{"compound": "AlB4N5", "space_group": "Imm2", "method": "DFT-r2SCAN", "remark": "without LO-TO splitting", "maximum zone-center phonon frequency (no LO-TO splitting) [1/cm]": 1163}
{"compound": "rhombohedral GaIn2P3", "space_group": "R3, No. 146", "method": "PET-OMat-S (machine-learned potential)", "remark": "without LO-TO splitting", "maximum zone-center phonon frequency (no LO-TO splitting) [1/cm]": 341}
{"compound": "orthorhombic Sn3N4", "space_group": "Pnma, No. 62", "system": "fixed Zr3N4 cell", "method": "PET-MAD-S 1.6+D3(BJ) (machine-learned potential)", "remark": "without LO-TO splitting", "maximum zone-center phonon frequency (no LO-TO splitting) [1/cm]": 751}
{"compound": "triclinic AlAuIn2Sb2P2", "space_group": "P1, No. 1", "method": "PET-OMat-S (machine-learned potential)", "remark": "without LO-TO splitting", "maximum zone-center phonon frequency (no LO-TO splitting) [1/cm]": 428}
{"compound": "alpha-Pt2Si", "system": "[110], [001] shear strain component = +3.6%", "method": "optB88-vdW", "remark": "without LO-TO splitting", "maximum zone-center phonon frequency (no LO-TO splitting) [1/cm]": 326}
{"compound": "cubic MnBa2TeO6", "space_group": "Fm-3m, No. 225", "system": "ε_biax = -1.5% in the (001) plane", "method": "DFT-HSE06", "remark": "not the ground state; without LO-TO splitting", "maximum zone-center phonon frequency (no LO-TO splitting) [1/cm]": 730}
{"compound": "NiAu7", "space_group": "Fm-3m", "method": "DFT-PBEsol", "remark": "without LO-TO splitting", "maximum zone-center phonon frequency (no LO-TO splitting) [1/cm]": 174}
{"compound": "open-framework Si (Si24)", "space_group": "Cmcm, No. 63", "method": "DFT-HSE06", "remark": "without LO-TO splitting", "maximum zone-center phonon frequency (no LO-TO splitting) [1/cm]": 545, "measured": "Si (diamond, Fd-3m): highest zone-centre phonon 15.56 THz (Raman spectroscopy)"}